Computed values

| crystal | space group | case | method | remark | result |
|---|---|---|---|---|---|
| Ba2CoAgN | P4/mmm | - | r2SCAN meta-GGA | - | density of states within about 0.2 eV of the Fermi level 0.450 states/eV per atom |
| Hf3S2Se2Te2 | P3m1 | +5.4% shear strain between [1-100] and [0001] | v2-sregTM | - | density of states within about 0.2 eV of the Fermi level 0.192 states/eV per atom |
| Mn2CoPt | P4/mmm | - | DFT (PBEsol) | - | lowest optical phonon at the zone centre (negative if imaginary) 135.2 cm⁻¹ |
| CuZnF5 | C2/m | on the lattice of CuHgF5 | DFT (PBEsol) | - | mean distance to the nearest neighbour 1.907 Å; mean distance from the Zn site to its 6 nearest neighbours 2.172 Å |
| Hf5Mn4Cu | P4/mmm | +2.4% uniaxial strain along [110], other dimensions held | r2SCAN meta-GGA | - | net magnetic moment 0.24 μB/atom |
| Mn4AlC2As | P-6m2 | no spin | GAM | - | density of states within about 0.2 eV of the Fermi level 1.313 states/eV per atom; energy relative to the ferromagnetic start 467.2 meV per Mn atom |
| PbHg2STe2 | P3m1 | - | DFT (PBEsol) | - | elastic constant C44 12.55 GPa; Poisson's ratio (Hill average) 0.323; longitudinal speed of sound in a polycrystal 2.407 km/s; transverse speed of sound in a polycrystal 1.230 km/s; elastic Debye temperature 128.7 K |
| TiNiAl6 | C2 | -0.8% uniaxial strain along [100] | r2SCAN meta-GGA | - | volume 14.7 Å³/atom |
| Al8PAs4Sb3 | R3m | on the lattice of Ga8PAs4Sb3 | DFT (PBEsol) | - | hole mass (harmonic mean over directions) 0.285 m_e |
| Pt4NiAl2Ru3 | Amm2 | - | MACE-MPA-0 (machine-learned potential) | - | formation energy -0.34 eV/atom |
| Sr4As2ClBr | P-1 | - | r²SCAN0 | - | calculated band gap 2.11 eV |
| K2NaSbO4 | I-4 | - | DFT (PBEsol) | - | lattice constant a 6.136 Å; lattice constant c 7.793 Å; density 3.248 g/cm³; mean distance to the nearest neighbour 2.164 Å |
| Y2TeS | P6_3/mmc | - | BEEF-vdW | - | formation energy -1.72 eV/atom |
| Mo3S4Te2 | P3m1 | -1% biaxial strain in the (0001) plane | HSE06+D3(BJ) | - | energy relative to the unstrained cell 3.524 meV/atom; mean in-plane stress, positive in tension -2.828 GPa |
| LiMnPO | Pmma | - | DFT (PBEsol) | - | largest spin moment on one atom 2.411 μB |
| Sr3PbCu2O6 | P1 | C2 order | HSE06 hybrid DFT | doubtful | net magnetic moment 0.08 μB/atom |
| Mg4IrNiIn2 | P-6m2 | - | r2SCAN meta-GGA | - | formation energy -0.26 eV/atom |
| Tl6WO12 | R-3 | +4.5% shear strain between [11-20] and [0001] | r2SCAN meta-GGA | - | calculated smallest direct gap 0.547 eV |
| Ag2CuSbSe4 | Fmm2 | - | r2SCAN meta-GGA | - | density of states within about 0.4 eV of the Fermi level 0.358 states/eV per atom |
| Au3Cu3Sn2 | Pmmm | - | HSE06 hybrid DFT | - | volume 16.8 Å³/atom |
| Ni3Rh3Al2 | Pmmm | on the lattice of Pt3Rh3Al2 | DFT-LDA | - | density of states within about 0.2 eV of the Fermi level 1.300 states/eV per atom; largest spin moment on one atom 0.000 μB |
| CoNi2InSb | P-6m2 | - | r2SCAN meta-GGA | - | volume 15.3 Å³/atom |
| ZnZr3C2 | P6_3/mmc | - | PET-OMat-S (machine-learned potential) | without LO-TO splitting | highest zone-center phonon frequency 565 cm-1 |
| TaRuFeTl | F-43m | - | DFT (PBEsol) | - | density of states within about 0.2 eV of the Fermi level 0.304 states/eV per atom; mean Fermi velocity 2.234 10⁵ m/s; shear modulus (Hill average) 87.83 GPa; Young's modulus (Hill average) 233.4 GPa; elastic constant C11 322.0 GPa; elastic constant C12 180.3 GPa |